Computed values

With DFT (r2SCAN), we obtain for P substitutional for Si at the C11b MoSi₂ (211) twin boundary (substituting for Si 2.5 Å from the boundary plane, one solute atom per 0.85 nm²) (remark: not checked against measurements) a segregation energy from a substitutional site in bulk MoSi2 (negative if bound) of -0.08 eV.